compound  space group  system  method  result
TeBr<sub>4</sub>  P-1, triclinic  -  DFT (LDA)  computed maximum gap around the Fermi energy 1.857 eV; computed gap between the highest occupied and lowest unoccupied levels 1.857 eV
GaNiNb<sub>4</sub>  P4/mcc, tetragonal  -  DFT (r2SCAN)  D(E) averaged from about 0.4 eV below to about 0.4 eV above E<sub>F</sub> 0.792 states/eV per atom
CoSn4  Ccce  -  vdW-DF3-opt1  computed E<sub>gap</sub> 0.0 eV
HfNiCuIn  P-3m1  neutral Hf-on-Cu antisite, 32-atom cell  r2SCAN+rVV10  D(E) averaged from about 0.4 eV below to about 0.4 eV above E<sub>F</sub> 0.507 states/eV per atom